Ta2O5 (space group No. 65); HSE06 hybrid DFT; d_max from Ta to its first coordination shell: 2.198 angstrom